r2SCAN+rVV10 predicts that the (010) surface of C14H18Cu2N2O14 in P-1 (ending in H (out of HO) over CH (out of CuCHO), 2 H, C, HO2N, 2 H, ON (out of HO2N), C, half a plane of H and CuCHO, from the bulk band edges) has an IP of 5.40 eV.
r2SCAN+rVV10 with HSE06 band edges gives Co on Sn's site in Cu2CdSnTe3S in Cm (remark: further charges may be stable) a (-2/-1) double acceptor level above the valence band of 0.60 eV and a (-2/-1) double acceptor level below the conduction band of 0.12 eV.
r2SCAN with HSE06 band edges gives a Ga-site vacancy (V_Ga) in AlGaN2 in P3m1 a no. of unpaired e⁻ (charge +3) of 0.00, a no. of unpaired e⁻ (charge +1) of 0.00, a no. of unpaired e⁻ (charge 0) of 3, a no. of unpaired e⁻ (charge -1) of 2, a no. of unpaired e⁻ (charge -2) of 1 and a no. of unpaired e⁻ (charge -3) of 0.00.
DFT (r2SCAN) predicts that the (001) Zr2La2O5Se2 surface in I4/mmm (Se-terminated, with La beneath, from the bulk band edges) has an electron affinity of 3.85 eV.
r2SCAN with HSE06 band edges gives a Nb-site vacancy (V_Nb) in Nb3HfO6 in R-3 (remark: further charges may be stable) a (-3/-2) triple acceptor level above the valence band of 1.80 eV and a (-3/-2) triple acceptor level below the conduction band of 0.20 eV.
DFT (r2SCAN) predicts that the (001) CuRbCl3 surface in C2/c (Rb-terminated, with Cl beneath, from the bulk band edges) has an electron affinity of 5.01 eV.
r2SCAN+rVV10 with HSE06 band edges predicts that Cd vacancy in Cd3Se2S in Cc (site 4a at 0.02 0.42 0.01, in the growth that favours it most) has a defect formation energy at the valence band maximum (q = +4) of 2.33 eV, a defect formation energy at the valence band maximum (q = +2) of 1.53 eV, a defect formation energy at the valence band maximum (q = 0) of 2.41 eV, a defect formation energy at the valence band maximum (q = -1) of 2.69 eV and a defect formation energy at the valence band maximum (q = -2) of 3.73 eV.
r2SCAN+rVV10 predicts that the (100) β-PtI2 surface (I-terminated, with Pt, I and I beneath, from the bulk band edges) has an electron affinity of 4.39 eV.
r2SCAN+rVV10 gives Bi2Sr3Te2S4 in R-3m an electron affinity of an isolated layer of 4.07 eV, an out-of-plane distance between a layer's outermost nuclei of 17.44 angstrom, a strain ε of the layer when freed from the bulk of 0.0 %, an interlayer distance in the bulk crystal of 20.62 angstrom and a shortest interatomic distance between layers of 4.02 angstrom.
DFT (r2SCAN) gives a dilute Mn solute in NbCoAs in Pnma (remark: it replaces Nb; with a chemical potential of -1.17 eV for the replaced atom) a solution energy E_sol (elemental solute reference) of -0.47 eV.
r2SCAN with HSE06 band edges predicts that a Ge self-interstitial (Ge_i) in pseudowollastonite-type BaGeO3 (remark: further charges may be stable) has a (+2/+4) transition level above the valence band of 1.34 eV, a (+2/+4) transition level below the conduction band of 4.07 eV, a (+1/+2) double donor level above the valence band of 3.89 eV, a (+1/+2) double donor level below the conduction band of 1.53 eV, a (0/+1) donor level above the valence band of 3.95 eV and a (0/+1) donor level below the conduction band of 1.47 eV.
DFT (r2SCAN) predicts that the (101) surface of scheelite-type ScVO4 in I41/a (ending in O over O, V and O, from the bulk band edges) has an IP of 9.46 eV.
r2SCAN with HSE06 band edges predicts that a Mn-for-In substitution (Mn_In) in InPS4 in I-4 has a (0/+1) donor level above the valence band of 0.31 eV, a (0/+1) donor level below the conduction band of 3.19 eV, a (-1/0) acceptor level above the valence band of 1.19 eV and a (-1/0) acceptor level below the conduction band of 2.30 eV.
r2SCAN with HSE06 band edges predicts that a N-site vacancy (V_N) in Ca4SiN4 in P21/c (atomic position 4e: 0.4, 0.53, 0.6) (remark: further charges may be stable) has a no. of unpaired e⁻ (charge +3) of 0.00, a no. of unpaired e⁻ (charge +2) of 1 and a no. of unpaired e⁻ (charge +1) of 0.00.
hybrid DFT (HSE06) gives S_i diffusion in zircon-type HfSiO4 (doubly negative) (remark: In r2SCAN a form with the displaced host atom further from the guest, or the host further rearranged, lies up to 0.7 eV below the lowest compact form) an energy barrier for migration along [0 0 1] of 0.36 eV.
r2SCAN+rVV10 with HSE06 band edges gives Ba2TeSe2 in I4/mmm a p-type doping limit above the VBM of -0.03 eV and an n-type doping limit below the CBM of 0.64 eV.
DFT (r2SCAN) gives the (0001) InCuPr surface in P-62m (Cu2In3-terminated, with Pr3Cu beneath) a work function Φ of 4.25 eV.
DFT (r2SCAN) gives the (110) Nd2NCl3 surface in Pbcn (terminated by half a layer of Cl, with Cl beneath, from the bulk band edges) (remark: 4f levels left out) an electron affinity of 2.63 eV.
r2SCAN+rVV10 gives the (001) surface of BiSbS3 in Pnma (ending in S over Sb, from the bulk band edges) an IP of 5.81 eV.
r2SCAN with HSE06 band edges predicts that In on Si's site in TiFeRuSi in F-43m (in the growth that favours it most) has a midgap formation energy of 1.09 eV.
DFT (r2SCAN) predicts that a neutral Ru-site vacancy (V_Ru) in Ga3RuCo2 in P4/mmm (Ru-rich) has a formation energy without structural relaxation of 0.88 eV and a net moment change of 0.0 Bohr magnetons.
DFT (r2SCAN) gives the (111) surface of TiAu2Zn in Fm-3m (ending in Au over Ti) a work function Φ of 4.74 eV.
r2SCAN with HSE06 band edges gives a Sr-for-Ag substitution (Sr_Ag) in BiAgF4 in P4/mmm a (0/+1) donor level above the valence band of 3.80 eV and a (0/+1) donor level below the conduction band of 0.01 eV.
DD-RSH-CAM gives an O-site vacancy (V_O) in BiBaSbO6 in P-31c (remark: further charges may be stable) a (+1/+2) double donor level above the valence band of 2.64 eV, a (+1/+2) double donor level below the conduction band of 2.30 eV, a (0/+1) donor level above the valence band of 2.92 eV and a (0/+1) donor level below the conduction band of 2.02 eV.